Calculated properties

According to DFT (LDA), a neutral Al vacancy in In3Al2N5 in I-4m2 (50-atom cell, from the pure elements) (remark: doubtful: it includes the strain energy of another functional's geometry) has a formation energy of 9.18 eV.

At the DFT-PBEsol level, the tetragonal N1 O1 Zr4 (110) surface in I4₁md (5.4 Å thick layer) shows a density of states within about 0.2 eV of the Fermi level of 1.343 states/eV per atom.

According to hybrid DFT (HSE06), Pb3Hg3SeTe5 in Cm has a calculated band gap of 1.04 eV.

According to OFR2, P substituting for As in UCu2As2 in P-3m1 (1 in 18) has a density of states within about 0.4 eV of the Fermi level of 0.604 states/eV per atom, a spin polarisation near the Fermi level of 85.06 %, a net spin moment of the cell of 18.01 μB and a largest spin moment on one atom of 2.015 μB.

According to DFT-PBEsol, the monoclinic S4 V3 (010) surface in C2/m (6.4 Å thick layer) (remark: not the ground state; doubtful: this method may have relaxed the cell to another structure than the given one) has a surface energy of 1.11 J/m².

According to DFT (r2SCAN), V_{Y}× (next to 2 As, 1 Bi and 3 Sb) in triclinic As2 Bi1 Sb3 Y6 in P1̄ (36-atom supercell) has a density of states within about 0.4 eV of the Fermi level of 0.270 states/eV per atom.

According to hybrid DFT (HSE06), tetragonal Ba1 Ca4 Zn1 in P4/mmm (remark: doubtful: it includes the strain energy of another functional's geometry) has a formation energy of -0.02 eV per atom.

At the r2SCAN+rVV10 level, Zr3TiCo2Ni2Ge4 in Pm shows a volume of 14.9 Å³ per atom.

According to hybrid DFT (HSE06), In_{Hg} (next to 2 Se and 2 Te) in monoclinic Cd2 Hg4 Se3 Te3 in Cm (1 out of 12) (remark: doubtful) has a substitution energy of -0.03 eV.

According to TASK, the tetragonal Al1 P1 (001) surface in P4₂/mnm (11.7 Å thick layer) has an ionization potential of 5.94 eV.

According to hybrid DFT (HSE06), Na substituting for Cd in stannite Cu2CdGeSe4 in I-42m (1 in 4) (remark: doubtful: it includes the strain energy of another functional's geometry) has a substitution energy of 0.28 eV.

At the HSE06+D3(BJ) level, S_{Se} (6-fold site) in monoclinic Bi8 Se3 in C2/m (1 out of 9) shows a calculated widest gap near the Fermi level of 0.219 eV and a calculated gap between filled and empty levels of 0.219 eV.

According to SG4, a sheet of monoclinic Hf3 S4 Te2 in C2/m (1 layer thick) has a work function of 4.90 eV.

At the HSE12s level, Caᵢ× in rhombohedral Ca3 La2 in R3̄m (35-atom supercell) shows a density of states within about 0.4 eV of the Fermi level of 1.090 states/eV per atom.

According to DFT-PBEsol, Ga_{Zn} (site 5 of 5) in trigonal Mg3 S5 Te3 Zn5 in P3m1 (1 out of 15) (remark: doubtful) has a net spin moment of the cell of 0.500 μB and a largest spin moment on one atom of 0.101 μB.

At the HSEsol level, the orthorhombic Co1 Si2 Zr3 (100) surface in Pnma (10.5 Å thick layer) (remark: doubtful: it includes the strain energy of another functional's geometry) shows a surface energy of 2.02 J/m².